Li16Nb2N8O [#148], substitutional carbon on the nitrogen site (site 1 of 2), 1 of 8 replaced; DFT (PBE); net spin moment of the cell 1 μB; largest spin moment on one atom 0.275 μB
AuFeCr2Te6 [#146], neutral vacant chromium site (7-fold site), 30 atoms per supercell; hybrid DFT (HSE06); net spin moment of the cell 21.62 μB; largest spin moment on one atom 3.525 μB
zinc indium selenide (ZnIn2Se4) [#82], substitutional tin on the indium site (site 2 of 2), biaxial ε_∥ = -1% on (001), doping level 1/10; DFT (LDA) (remark: doubtful); net spin moment of the cell 0.247 μB; largest spin moment on one atom 0.042 μB
MgY2Te4 [#187], neutral vacant yttrium site, 28 atoms per supercell; PBE0 (remark: doubtful); net spin moment of the cell 3 μB
ordered Ga0.25Al0.75N [#215], neutral vacant nitrogen site, 32 atoms per supercell; DFT (PBEsol); net spin moment of the cell 0.989 μB; largest spin moment on one atom 0.057 μB
TaNbO5 [#6], substitutional nitrogen on the oxygen site (next to 2 Ta), 1 of 20 replaced; DFT (LDA); net spin moment of the cell 1 μB; largest spin moment on one atom 0.489 μB
tantalum pentoxide (Ta2O5) [#55], neutral tantalum interstitial, 28 atoms per supercell; RPBE; net spin moment of the cell 1 μB; largest spin moment on one atom 0.731 μB
InGa3Te2Se2 [P3m1], neutral Ga-on-Te antisite (site 1 of 2), 32-atom cell; r²SCAN+D3(BJ)-ATM (remark: doubtful: the moment doesn't fit the electron count, so bands are partly filled on this k-mesh); net spin moment of the cell 0.778 μB; largest spin moment on one atom 0.097 μB